[r²SCAN] Tb2PtAl6Si4 [R-3m]: E_form = -0.59 eV atom⁻¹